DFT results

C6H15N3O7 (P2_1), at 1.5 GPa | HSE06+D3(BJ) | theoretical smallest direct gap 5.840 eV